HSE06 predicts that a (100)-oriented slab of zirconium germanide (Zr$_{2}$Ge) (thickness ~10 Å, Sc replacing the outermost Zr atoms) has a density of electronic states g(E) within roughly 0.2 eV on either side of the Fermi level of 0.788 states/eV per atom.
WC predicts that a (110)-oriented surface of intermetallic Ta$_{2}$WMn (P4/mmm) (thickness t = 6.6 Å) (remark: doubtful: it includes the strain energy of another functional's geometry) has a surface energy σ of 3.22 J/m2.
r²SCAN+SOC predicts that a (10$\bar{1}$0)-oriented surface of intermetallic LuRhSn (P$\bar{6}$2m) (thickness t = 6.5 Å) (remark: doubtful: it includes the strain energy of another functional's geometry) has a surface energy σ of 1.52 J/m2.
r2SCAN predicts that a copper substitutional on calcium (Cu$_{Ca}$) (site 3 of 3) in breyite (calcium metasilicate) (P$\bar{1}$) (1 of 6 replaced) has a cell spin magnetic moment of 1 Bohr magnetons and a max. atomic spin moment m$_{s}$ of 0.669 Bohr magnetons.
PBEsol gives intermetallic Mg$_{2}$Au$_{4}$AgAl (R$\bar{3}$m) (remark: without LO-TO splitting) a highest optical phonon frequency at Γ of 271 1/cm.
PBEsol gives PbSn$_{2}$TeSe$_{2}$ (I4/mmm) a volume of 29.0 Å³ per atom.
LDA+U gives a gold substitutional on titanium (Au$_{Ti}$) in LiNbO3-type magnesium titanate (R3c) (1 of 8 replaced) a cell spin magnetic moment of 0.998 Bohr magnetons and a max. atomic spin moment m$_{s}$ of 0.362 Bohr magnetons.
HSE06 predicts that In$_{2}$GaP$_{2}$As (P$\bar{3}$m1) has a density of electronic states g(E) within roughly 0.2 eV on either side of the Fermi level of 0.394 states/eV per atom.
HSE06 predicts that a (010)-oriented surface of ordered Sn$_{0.5}$Ge$_{0.25}$Si$_{0.25}$ (Pm) (10.6 Å film with H-terminated surfaces) (remark: doubtful: it includes the strain energy of another functional's geometry) has a γ (relative to bulk and molecular H$_{2}$) of 0.231 J/m2.
HSEsol gives titanium tantalum niobium carbide (TiTa$_{2}$Nb$_{3}$C$_{3}$) (R3) a density of electronic states g(E) within roughly 0.4 eV on either side of the Fermi level of 0.401 states/eV per atom.
r2SCAN predicts that a (110)-oriented surface of cesium telluride (Cs$_{2}$Te$_{3}$) (Cmc2$_{1}$) (thickness t = 6.9 Å) has an EA of 2.72 eV.
LDA gives sudovikovite (platinum diselenide) a density of electronic states g(E) within roughly 0.4 eV on either side of the Fermi level of 0.268 states/eV per atom.
PBEsol predicts that a (010)-oriented surface of cesium rubidium palladium sulfide (CsRbPdS$_{2}$) (Imm2) (thickness t = 11.0 Å) has a computed minimum direct energy gap of 0.739 eV.
PET-OMat-S (machine-learned potential) predicts that the (11-20) surface of TaVCrC2 (R3m) (4.5 Å film) has a surface energy σ of 2.99 J/m2.
r2SCAN gives intermetallic NbW$_{7}$ (P4/mmm) a lattice parameter along the a axis of 4.500 Å and a lattice constant c of 6.366 Å.
PBEsol+D3(BJ) predicts that a (010)-oriented surface of ordered AlP$_{0.6}$As$_{0.4}$ (Cm) (thickness t = 7.8 Å) (remark: doubtful: it includes the strain energy of another functional's geometry) has a surface energy σ of 1.15 J/m2.
PBEsol gives a (100)-oriented slab of intermetallic RuRh$_{8}$ (film thickness ~8 Å, {110}-oriented with respect to the parent cubic axes) a lattice parameter along the a axis of 3.775 Å, a b of 8.017 Å, an average nearest-neighbour interatomic distance of 2.561 Å and a thickness between the outermost atoms of 6.453 Å.
r2SCAN gives a (100)-oriented surface of intermetallic ScPtIn$_{2}$ (I4/mmm) (thickness t = 9.0 Å) a computed energy band gap of 0.00 eV.
r2SCAN gives intermetallic Ta$_{2}$CrFe$_{2}$Ru (C2/m) a magnetic moment of 1.04 μB/atom.
r2SCAN predicts that a titanium substitutional on zirconium (Ti$_{Zr}$) (site 2 of 3) in intermetallic Zr$_{3}$Al$_{2}$ (P4$_{2}$/mnm) (1 of 24 replaced) has a density of electronic states g(E) within roughly 0.4 eV on either side of the Fermi level of 0.940 states/eV per atom.
HSE06 predicts that a mercury substitutional on indium (Hg$_{In}$) (site 3 of 4) in indium gallium arsenide (In$_{4}$Ga$_{3}$As$_{7}$) (Cm) (1 of 12 replaced) has a computed widest band gap in the vicinity of the Fermi level of 0.360 eV and a computed gap between the highest occupied and lowest unoccupied levels of 0.000 eV.
HSE06 gives a (0001)-oriented surface of CmCl$_{3}$ (P6$_{3}$/m) (thickness t = 10.3 Å) a computed energy band gap of 5.07 eV.
PBEsol predicts that a bismuth substitutional on selenium (Bi$_{Se}$) (site 1 of 3) in ordered Cd$_{0.75}$Hg$_{0.25}$Se (Pmn2$_{1}$) (1 of 16 replaced) has a substitution energy of 2.30 eV.
TASK predicts that Te substituting for V in wolframite-type InVO4 (P2/c) (1 in 4) has a cell spin magnetic moment of 0.992 Bohr magnetons and a max. atomic spin moment m$_{s}$ of 0.463 Bohr magnetons.